Calculated properties

At the DFT-r2SCAN level, the Σ21 (4-21)[11-2] symmetric tilt grain boundary in fcc Al shows a nearest-neighbour Al–Al spacing (minimum) of 2.57 Å.